Calculated properties

amorphous GeSe2, reaction Ge-Se + HCl → Ge-Cl + H-Se of one molecule with one Ge-Se bond, at one 2.36 Å bond picked as typical, with the attacked Ge bonded to 4 Se, and the leaving Se to 2 Ge at an angle of 102° to the bond, with the molecule beside it, before it reacts / r2SCAN+rVV10 (remark: a learned potential made the glass) / Bader effective charge of the Ge being attacked: 0.97 e / atoms-in-molecules (AIM) net charge of the leaving selenium: -0.46 e / Bader charge on the Cl atom of the molecule: -0.44 e / AIM charge on the hydrogen atom being transferred: 0.32 e